DFT results

Task: estimate the HSE result for SrYAgSe<sub>3</sub> [C2/m].
Answer: computed lowest direct bandgap 1.59 eV and computed SOC-corrected band gap 1.50 eV